Computed values

Crystal; Symmetry; System; Functional; Result
BaIrGe; P213; Ca incorporated on the Ba sublattice (Ca_Ba), 1 of 8 replaced; PET-OMat-S (machine-learned potential); ΔE_sub 0.12 eV
Ag2ZnF5; Cmcm; (0 0 1) surface plane, 5.3 Å thin film; DFT (PBEsol); average DOS within approximately ±0.2 eV of the Fermi level 0.673 states/eV per atom
Cr4AgZnTe8; F-43m; -; MS0; magnetization M 0.83 μB per atom
TaWN2; Cmc21; (110) surface, 4.1 Å film; BEEF-vdW; E_vac − E_F 3.78 eV
TaW2N3; P3m1; -; HSE06 hybrid DFT; average DOS within approximately ±0.4 eV of the Fermi level 0.481 states/eV per atom
Ni2MnGa; I4/mmm; (1 0 0) surface plane, 3.7 Å thin film; DFT-LDA; magnetization M 1.11 μB per atom
AgGe2As3; Cc; -; MACE-MPA-0 (machine-learned potential); V/N 24.5 Å³ per atom
Nb3B4; C2/m; F incorporated on the B sublattice (F_B) (9-fold site), 1 of 20 replaced; r2SCAN+rVV10; average DOS within approximately ±0.4 eV of the Fermi level 0.282 states/eV per atom